Calculated properties

Formula; Method; Remark; Result
GeO2 doped to 10^15 cm⁻³ with aluminum and grown at 1050 °C in 10^0 bar of hydrogen with the anion chemical potential a fraction 1 of the way from the anion-poor to the anion-rich limit; r2SCAN; hydrogen from H2 or its compound with the anion, whichever gives it the lower chemical potential; "electronic chemical potential μe at T = 300 K 0.275 eV; log10 of the compensating charge density in cm⁻³ 12.82; log10 concentration at the solubility limit (at./cm³) 20.54; dopant supersaturation -2.42 eV"
ZnO:Li ([Li] = 10^18 cm⁻³, growth temperature 1100 °C, anion share 0.3); r2SCAN; -; "electronic chemical potential μe at T = 300 K 1.16 eV; acceptor transition level relative to the VBM 0.234 eV; log10 of the compensating charge density in cm⁻³ 17.93; dopant supersaturation -0.596 eV"
cubic GaN crystal with 10^15.2 magnesium atoms per cubic centimeter, grown at 850 °C and anion share 1 in a hydrogen ambient of 10^−2 bar and subsequently heat-treated at 800 °C; r2SCAN; hydrogen from H2 or its compound with the anion, whichever gives it the lower chemical potential; "electronic chemical potential μe at T = 300 K 0.285 eV; acceptor transition level relative to the VBM 0.127 eV"